transition-state theory on rev-vdW-DF2//r2SCAN+rVV10 predicts that acetylacetone (enol) adsorbed on AlN(0001) with 3/4 ML NH2 and 1/4 ML NH3 on the top-layer Al atoms (1.00 nm² periodic slab model) (remark: not checked against measurements; the polar slab has an unscreened field) has a Arrhenius activation energy of molecular desorption (250 °C) of 0.42 eV, a log10 of the rate constant of molecular desorption in s⁻¹ (150 °C) of 11.8 and a log10 of the rate constant of molecular desorption in s⁻¹ (250 °C) of 12.8. transition-state theory on HSE06-D3(BJ)//r2SCAN+rVV10 gives aniline adsorbed on model of the native oxide film on cobalt, wurtzite CoO(0001) with bridging OH at a surface density of 5.7 nm⁻² (1.40 nm² periodic slab model) (remark: not checked against measurements; includes a rearrangement of the surface) a Arrhenius activation energy of molecular desorption (250 °C) of 1.39 eV, a log10 of the rate constant of molecular desorption in s⁻¹ (150 °C) of 1.4, a log10 of the rate constant of molecular desorption in s⁻¹ (250 °C) of 4.6, a log10 of the rate constant of molecular desorption in s⁻¹ (350 °C) of 6.7 and a log10 of the rate constant of molecular desorption in s⁻¹ (450 °C) of 8.3. transition-state theory on rev-vdW-DF2//r2SCAN+rVV10 gives (1-ethyl-1,4-cyclohexadiene)(ethylbenzene)ruthenium adsorbed on a full inhibitor layer of bis(dimethylamino)dimethylsilane (bound by SiMe2(NMe2)2 → SiC4H12N* + C2H6N*; 1.1 per nm²), less one molecule per cell, on bare TiN(100) (1.78 nm² cell) (remark: not checked against measurements; with estimated vibrations) a Arrhenius activation energy of molecular desorption (250 °C) of 0.96 eV, a log10 of the rate constant of molecular desorption in s⁻¹ (150 °C) of 6.9, a log10 of the rate constant of molecular desorption in s⁻¹ (250 °C) of 9.1 and a log10 of the rate constant of molecular desorption in s⁻¹ (350 °C) of 10.5. transition-state theory on r2SCAN+rVV10 gives (cyclopentadienyl)trimethoxohafnium adsorbed on amorphous HfO2 surface bearing 6.7 OH groups per nm² (1.19 nm² periodic slab model) (remark: not checked against measurements; one patch of a glass that a learned potential made) a Arrhenius activation energy of molecular desorption (250 °C) of 2.78 eV, a log10 of the prefactor of molecular desorption in s⁻¹ (250 °C) of 24.8, a log10 of the rate constant of molecular desorption in s⁻¹ (150 °C) of -8.3, a log10 of the rate constant of molecular desorption in s⁻¹ (250 °C) of -2.0, a log10 of the rate constant of molecular desorption in s⁻¹ (350 °C) of 2.3 and a log10 of the rate constant of molecular desorption in s⁻¹ (450 °C) of 5.4. transition-state theory on r2SCAN+rVV10 gives tricarbonyl(trimethylenemethane)ruthenium adsorbed on amorphous TiO2 surface bearing 4.1 OH groups per nm² (1.46 nm² periodic slab model) (remark: not checked against measurements; one patch of a glass that a learned potential made) a Arrhenius activation energy of molecular desorption (250 °C) of 0.73 eV, a log10 of the prefactor of molecular desorption in s⁻¹ (250 °C) of 17.2, a log10 of the rate constant of molecular desorption in s⁻¹ (150 °C) of 8.5, a log10 of the rate constant of molecular desorption in s⁻¹ (250 °C) of 10.2, a log10 of the rate constant of molecular desorption in s⁻¹ (350 °C) of 11.3 and a log10 of the rate constant of molecular desorption in s⁻¹ (450 °C) of 12.1. transition-state theory on ωB97M-V//r2SCAN+rVV10 gives SiH4 adsorbed on dried amorphous SiO2, with strained, exposed Si and 1.4 free OH per nm² (1.45 nm² cell) (remark: not checked against measurements; one patch of a glass that a learned potential made; the slab has a lower form) a Arrhenius activation energy of molecular desorption (250 °C) of 0.23 eV, a log10 of the rate constant of molecular desorption in s⁻¹ (150 °C) of 11.2, a log10 of the rate constant of molecular desorption in s⁻¹ (250 °C) of 11.7, a log10 of the rate constant of molecular desorption in s⁻¹ (350 °C) of 12.1 and a log10 of the rate constant of molecular desorption in s⁻¹ (450 °C) of 12.3. transition-state theory on optB88-vdW//r2SCAN+rVV10 predicts that acetic acid adsorbed on hydroxylated ZrO2(-111) in the monoclinic phase, with 4.5 bridging OH/nm² (1.33 nm² periodic slab model) (remark: not checked against measurements; includes a rearrangement of the surface) has a Arrhenius activation energy of molecular desorption (250 °C) of 1.44 eV, a log10 of the rate constant of molecular desorption in s⁻¹ (150 °C) of -0.1, a log10 of the rate constant of molecular desorption in s⁻¹ (250 °C) of 3.2, a log10 of the rate constant of molecular desorption in s⁻¹ (350 °C) of 5.4 and a log10 of the rate constant of molecular desorption in s⁻¹ (450 °C) of 7.0. transition-state theory on rev-vdW-DF2//r2SCAN+rVV10 predicts that methoxo(methyl)bis(methylcyclopentadienyl)hafnium adsorbed on a full inhibitor layer of butanethiol (bound by BuSH → C4H9* + S* + ½ H2; 2.7 per nm²) on W(110) (clean surface) (1.48 nm² periodic slab model) (remark: not checked against measurements; with estimated vibrations) has a Arrhenius activation energy of molecular desorption (250 °C) of 0.70 eV, a log10 of the rate constant of molecular desorption in s⁻¹ (150 °C) of 10.4, a log10 of the rate constant of molecular desorption in s⁻¹ (250 °C) of 12.0 and a log10 of the rate constant of molecular desorption in s⁻¹ (350 °C) of 13.1.